We ran r2SCAN+D3(BJ)-ATM on ordered ZnSn<sub>0.5</sub>Si<sub>0.5</sub>AsP (space group P1) and found that its hole mass (harmonic mean over directions) is 0.211 m_e and its energy of mixing from Zn2SnSiAs4 and Zn2SnSiP4 in the I-4 structure is 2.817 meV/atom. We ran PBEsol+U on the cadmium yttrium oxide CdY<sub>2</sub>O<sub>4</sub> (space group Cmcm) (remark: doubtful) and found that its hole mass (harmonic mean over directions) is 0.924 m_e.